Crystal	Space group	System	Theory	Remark	Result
Ga3AlSbAs3	Pm	-	HSE06	-	calculated lowest direct bandgap 0.868 eV
FrPdO2	Cmcm	-	PBEsol	-	E_f -0.85 eV atom⁻¹
C15 TiCr₂	-	-1.5% biaxial strain in the (001) plane	HSEsol	-	frequency of the lowest Γ-point optical mode (negative values denote imaginary frequencies) 247.1 cm⁻¹
D019 Fe3Ga	P63/mmc	+1.6% biaxial strain in the (10-10) plane, other dimensions held	PET-OMat-S (machine-learned potential)	-	ΔE vs. the undeformed cell 5.086 meV per atom; average in-plane stress (σxx + σyy)/2 (tensile > 0) 4.073 GPa
tetragonal Au₂Ag₂SnSb	I4mm, #107	-	SOGGA11	-	density of states N(E) averaged over approximately EF ± 0.2 eV 0.359 states/eV per atom
hexagonal Nb₄N₂SnS	P-6m2, #187	-	PET-OMat-S (machine-learned potential)	-	C44 83.73 GPa; VRH Poisson's ratio 0.319; polycrystalline longitudinal elastic wave velocity vl 5.441 km s⁻¹; shear sound speed (polycrystalline) 2.807 km s⁻¹; Debye temperature from elastic constants 380.4 K
trigonal AlBP₂	P3m1, #156	at 2.5 GPa	HSE06	-	calculated energy band gap 1.17 eV
tetragonal BeCuSn₂As₄	I-42m, #121	-	PBEsol	-	E_f -0.04 eV atom⁻¹
IrSiTe	P21/c	-	B1WC	-	calculated energy band gap 1.81 eV
tetragonal MoRh₂Al	I4/mmm, #139	-	PBEsol	-	E_f -0.43 eV atom⁻¹
NbWGe	P-62m	-	r2SCAN	-	density of states N(E) averaged over approximately EF ± 0.2 eV 0.347 states/eV per atom
tetragonal Li₃AgSr₄As₄	I-42m, #121	-	PBEsol	-	bulk modulus K 47 GPa
tetragonal TiZrCrRu	P4mm, #99	-	PBEsol	-	E_f -0.24 eV atom⁻¹
Pt2Mo-type VNi2	Immm	-1.6% biaxial strain in the (010) plane	MACE-MPA-0 (machine-learned potential)	without LO-TO splitting	highest Γ-point phonon frequency 255 cm⁻¹
RbBiSe2	R-3m	-	vdW-DF2	-	frequency of the lowest Γ-point optical mode (negative values denote imaginary frequencies) 45.41 cm⁻¹
half-Heusler ErPtBi	-	on the lattice of ErPtSb	SOGGA11	-	magnetic moment 0.92 μB per atom
ScAl3N4	P3m1	+0.5% biaxial strain in the (0001) plane	r2SCAN	-	V/N 11.4 A^3/atom
tetragonal Ru₃CuSi₂	P4/mmm, #123	-	HSE06	-	density of states N(E) averaged over approximately EF ± 0.2 eV 0.566 states/eV per atom
trigonal NaBaLaCl₆	P3, #143	-	HSE06	-	frequency of the lowest Γ-point optical mode (negative values denote imaginary frequencies) 65.58 cm⁻¹
tetragonal Sr₂RuAgSi₂	P-4m2, #115	-	HSE06	-	density of states N(E) averaged over approximately EF ± 0.2 eV 0.370 states/eV per atom
monoclinic K₃Na₃H₄F₂	Cm, #8	-	SevenNet-0 (machine-learned potential)	-	bulk modulus K 17 GPa
hexagonal Mg₆PtIn₂	P-62m, #189	-	PBEsol	-	bulk modulus K 49 GPa
tetragonal Mg₆LaTi	P4/mmm, #123	-	HISS	not the ground state	calculated energy band gap 0.00 eV
hexagonal Fe₃PbSn₂	P6/mmm, #191	-	rev-vdW-DF2	not the ground state	magnetic moment 0.94 μB per atom